scandium(II) iodide (ScI2) in P63mc by r²SCAN+rVV10 => layer thickness between outermost nuclei 3.62 Å, layer strain when freed 0.0 %, layer spacing in the crystal 7.09 Å, shortest contact between layers 4.19 Å
Nb2WSe2S4 in Cm by r²SCAN+rVV10 => layer thickness between outermost nuclei 3.26 Å, layer strain when freed 0.0 %, layer spacing in the crystal 6.22 Å, shortest contact between layers 3.55 Å
tetrafluorogermane (GeF4) in I4/mmm by r²SCAN+rVV10 => layer thickness between outermost nuclei 3.38 Å, layer strain when freed 0.0 %, layer spacing in the crystal 3.93 Å, shortest contact between layers 2.71 Å
GdH2Cl in R-3m by r²SCAN+rVV10 => layer thickness between outermost nuclei 6.83 Å, layer strain when freed 0.0 %, layer spacing in the crystal 9.78 Å, shortest contact between layers 3.66 Å
Cu2C4N2H3SCl in P-1 by r²SCAN+rVV10 => layer thickness between outermost nuclei 10.31 Å, layer spacing in the crystal 10.10 Å, shortest contact between layers 2.42 Å
C8H16FeN4Na2O4S2 in P21/c by r²SCAN+rVV10 => layer thickness between outermost nuclei 6.96 Å, layer spacing in the crystal 6.54 Å, shortest contact between layers 1.91 Å
Ca4InN in Cmcm by r²SCAN+rVV10 => layer thickness between outermost nuclei 6.64 Å, layer spacing in the crystal 8.90 Å, shortest contact between layers 3.49 Å
PS2 in C2 by r²SCAN+rVV10 => layer thickness between outermost nuclei 2.57 Å, layer spacing in the crystal 4.76 Å, shortest contact between layers 3.29 Å
La2FeSi in R3m by r²SCAN+rVV10 => layer thickness between outermost nuclei 3.70 Å, layer strain when freed 0.8 %, layer spacing in the crystal 7.66 Å, shortest contact between layers 4.35 Å
C4H6N2O7SSr in P-1 by r²SCAN+rVV10 => layer thickness between outermost nuclei 6.95 Å, layer spacing in the crystal 7.26 Å, shortest contact between layers 1.71 Å
gallium monosulfide (GaS) in P63/mmc by r²SCAN+rVV10 => layer thickness between outermost nuclei 4.58 Å, layer strain when freed 0.0 %, layer spacing in the crystal 7.78 Å, shortest contact between layers 3.81 Å
GeB2O5 in P1 by r²SCAN+rVV10 => layer thickness between outermost nuclei 2.16 Å, layer spacing in the crystal 4.20 Å, shortest contact between layers 2.59 Å
Au2RuF8 in P-1 by r²SCAN+rVV10 => layer thickness between outermost nuclei 2.50 Å, layer spacing in the crystal 3.81 Å, shortest contact between layers 2.61 Å
Ca3Fe2O5Br2 in I4/mmm by r²SCAN+U+rVV10 => layer thickness between outermost nuclei 9.87 Å, layer strain when freed -0.2 %, layer spacing in the crystal 12.49 Å, shortest contact between layers 3.83 Å
SbSe2 in P-3m1 by r²SCAN+rVV10 => layer thickness between outermost nuclei 3.31 Å, layer strain when freed -0.2 %, layer spacing in the crystal 6.22 Å, shortest contact between layers 3.64 Å
tantalum oxide trifluoride (TaOF3) in Cmcm by r²SCAN+rVV10 => layer thickness between outermost nuclei 3.65 Å, layer spacing in the crystal 4.10 Å, shortest contact between layers 2.82 Å